At the r2SCAN level, a (110) slab of Hf₂C [Fd3̄m] (t_film = 8.1 Å) shows a nearest-neighbor distance averaged over all atoms of 2.195 Å, a height difference between the highest and lowest nuclei in the film of 6.388 Å and a minimum nearest-neighbour distance of 2.147 Å.

According to HSE06, a (112̄0) slab of PtTlAsO₆ [P312] (t_film = 10.2 Å) has a computed lowest direct band-gap energy E_dir of 1.594 eV.

At the optB86b-vdW level, an isolated sheet of GaNi₅Se₂ [I4/mmm] (2 ML) shows a near-Fermi-level density of states (DOS, window half-width ≈ 0.2 eV) of 0.508 states/eV per atom.

According to HISS, the (11-20) surface of Rb2LiRhBr6 [P-3m1] (7.3 Å film) has an electron affinity (EA) of 3.52 eV.

At the r2SCAN+rVV10 level, Ni5GeAs2 [Immm] shows a near-Fermi-level density of states (DOS, window half-width ≈ 0.2 eV) of 0.633 states/eV per atom.

At the HSE06 level, a (001) slab of Al₈Au [I4/mmm] (t_film = 8.0 Å) (remark: doubtful: it includes the strain energy of another functional's geometry) shows a surface energy of 1.00 J/m².

At the rVV10 level, Mo₂TiS₃Se₃ [Cm] shows an average volume per atom of 20.1 Å^3/atom.

According to r2SCAN, beta-CuCNS [R3m] (remark: doubtful: the k-points may have missed a band edge, or a crossing of bands) has a CBM effective mass of 2.91 m₀.